| formula | system | functional | remark | result |
|---|---|---|---|---|
| amorphous InGaZnO₄ (a-InGaZnO₄) | In atom (bonded to 5 O; to 6 O without the defect; 2.48 Å from the defect) at an O vacancy holding one H (charge -1; as H on metal; the missing O was bonded to 1 In, 2 Ga and 1 Zn; nearest metals Zn at 1.8 Å, Ga at 2.2 Å, Ga at 2.4 Å, In at 2.5 Å and Ga at 2.9 Å) | r²SCAN | such values missed their lab check, which had only other elements; a learned potential made the glass; it may ionize in a larger cell; metals trap two of the electrons, and in HSE06 such forms are almost never as stable as charge +1; includes a lasting rearrangement of the glass | ¹¹⁵In C_Q 332 MHz; η (EFG) 0.18 |
| amorphous In-Zn mixed oxide with a molar In-to-Zn ratio of 1:1 | In atom (with a share of the trapped electrons; neighbours O at 2.13, 2.21, 2.29 and 2.36 Å; nearest metal Zn at 2.83 Å; 1.67 Å from the defect) at an O vacancy (charge 0; the missing O was bonded to 2 In and 1 Zn; nearest metals Zn at 1.7 Å, In at 1.7 Å, In at 2.1 Å, In at 3.2 Å and In at 3.4 Å) | r²SCAN | such values missed their lab check, which had only other elements; a learned potential made the glass; the sign means little, as η is near 1 | ¹¹⁵In C_Q -171 MHz; η (EFG) 0.96 |
| amorphous In-Ga-Zn oxide (In:Ga:Zn = 1:3:2) | In atom (neighbours O at 2.08, 2.12, 2.13, 2.16 and 2.28 Å; nearest metal Ga at 3.09 Å; 2.58 Å from the defect) at interstitial H (charge +1; as a hydroxyl; nearest metals Ga at 2.4 Å, Zn at 2.6 Å, In at 2.6 Å, Ga at 2.7 Å and Zn at 2.9 Å) | r²SCAN | such values missed their lab check, which had only other elements; a learned potential made the glass | ¹¹⁵In C_Q 291 MHz; η (EFG) 0.12 |
| amorphous oxide with a metal composition of In:Ga:Zn = 2:1:1 | In atom (bonded to 5 O; 3.14 Å from the defect) at an O vacancy holding two H (charge +2; as one H on metal and a hydroxyl; the missing O was bonded to 3 In; nearest metals In at 1.9 Å, In at 2.1 Å, In at 2.3 Å, In at 3.1 Å and Ga at 3.3 Å) | r²SCAN | such values missed their lab check, which had only other elements; a learned potential made the glass | ¹¹⁵In C_Q -125 MHz; η (EFG) 0.68 |
| amorphous In-Ga oxide (In:Ga = 1:2) | In atom (bonded to 5 O; 2.75 Å from the defect) at an O vacancy holding two H (charge 0; as two H on metals; the missing O was bonded to 1 In and 2 Ga; nearest metals Ga at 1.9 Å, In at 2.4 Å, In at 3.1 Å, Ga at 3.3 Å and Ga at 3.4 Å) | HSE06 on r²SCAN geometries | such values missed their lab check, which had only other elements; a learned potential made the glass; includes a lasting rearrangement of the glass | ¹¹⁵In C_Q 109 MHz |
| amorphous oxide with a metal composition of In:Ga:Zn = 3:1:1 | In atom (bonded to 6 O at 2.06 to 2.51 Å), sample 2, generated by quenching, no defect introduced | r²SCAN | such values missed their lab check, which had only other elements; a learned potential made the glass | ¹¹⁵In C_Q -288 MHz; η (EFG) 0.38 |
| amorphous In-Zn mixed oxide with a molar In-to-Zn ratio of 1:3 | In atom (with a share of the trapped electrons; neighbours O at 2.09, 2.22, 2.28 and 2.34 Å; nearest metal In at 2.88 Å; 2.95 Å from the defect) at interstitial H (charge -1; as a hydroxyl; nearest metals Zn at 2.3 Å, Zn at 2.3 Å, Zn at 2.4 Å, Zn at 2.5 Å and Zn at 2.7 Å) | HSE06 on r²SCAN geometries | such values missed their lab check, which had only other elements; a learned potential made the glass; it may ionize in a larger cell; metals trap two of the electrons, and in HSE06 such forms are almost never as stable as charge +1; includes a lasting rearrangement of the glass | ¹¹⁵In C_Q -326 MHz; η (EFG) 0.50 |
| amorphous In-Ga mixed oxide with a molar In-to-Ga ratio of 1:1 | In atom (bonded to 6 O; 2.63 Å from the defect) at interstitial H (charge +1; as a hydroxyl; nearest metals Ga at 2.4 Å, Ga at 2.5 Å, In at 2.5 Å, In at 2.6 Å and Ga at 3.1 Å) | r²SCAN | such values missed their lab check, which had only other elements; a learned potential made the glass | ¹¹⁵In C_Q -248 MHz; η (EFG) 0.56 |